First-principles data

| formula | space group | case | method | result |
|---|---|---|---|---|
| Mg$_{5}$Ni$_{3}$O$_{8}$ | R$\bar{3}$m | neutral point defect V$_{\mathrm{Mg}}$ (site 1 of 3), supercell of 32 atoms | GGA-PBEsol | net μ$_{spin}$ per cell 9.999 μ_B; highest spin moment of any atom 1.497 μ_B |
| Al$_{2}$Ni$_{2}$PtRu | P4mm | (110) surface, 3.9 Å thick film | GGA-PBEsol | surface energy γ 2.09 J m-2 |
| Ca$_{2}$Cu$_{2}$Sn | C2/c | (010) surface, 11.2 Å thick film | r2SCAN meta-GGA | surface energy γ 0.86 J m-2 |
| AsGa$_{2}$In$_{2}$N$_{3}$ | P3m1 | point defect Ge$_{\mathrm{As}}$, 1 out of 4 | r2SCAN meta-GGA | lattice parameter a 3.540 angstrom; unit-cell edge length c 11.82 angstrom; avg. dopant–NN distance (4 neighbors) 2.424 angstrom; atomic volume change ΔΩ/Ω$_{0}$ -0.249 % |